DFT results

Calculations on melt-quenched amorphous In0.67Mg0.19W0.14O1.62 with r2SCAN (remark: a learned potential made the glass) yield a static dielectric constant of 17.2.
Calculations on amorphous Si68Al32 oxide with r2SCAN+rVV10 (remark: a learned potential made the glass) yield a density of 2.326 g/cm³, a Young's modulus of 75.3 GPa, a mean coordination of the cations of 4.03, a mean bond length of 1.665 Å and a formation energy of -2.99 eV/atom.
With r2SCAN+rVV10, we obtain for amorphous Si54C46 at 2.662 g/cm³ (remark: a learned potential made the glass) a Young's modulus of 248 GPa, a mean bond length of 1.964 Å and a formation energy of 0.188 eV/atom.
With r2SCAN, we obtain for melt-quenched amorphous silicon-hydrogen (82 at.% Si and 18 at.% H, density 2.319 g/cm³) (remark: a learned potential made the glass) a static dielectric constant of 14.8.
With r2SCAN with HSE06's shift, we obtain for melt-quenched amorphous S0.43Si0.36Se0.21 (remark: a learned potential made the glass) a refractive index at 1550 nm of 1.995.
With r2SCAN with HSE06's shift, we obtain for melt-quenched amorphous aluminum boron oxynitride (B/(Al+B) = 0.25, N/(N+O) = 0.16) (remark: a learned potential made the glass) a theoretical Tauc gap of 5.52 eV and a refractive index at 633 nm of 1.707.
With r2SCAN with HSE06's shift, we obtain for amorphous Ge50Si11S39 (remark: a learned potential made the glass; this method failed a lab check: Tauc gap, between like materials) a theoretical Tauc gap of 0.897 eV.
With r2SCAN+rVV10, we obtain for melt-quenched amorphous Nb0.35Si0.07Te0.58O2.17 (remark: a learned potential made the glass) a density of 4.979 g/cm³, a Young's modulus of 54.0 GPa, a mean coordination of the cations of 4.52, a mean bond length of 1.937 Å and a formation energy of -1.89 eV/atom.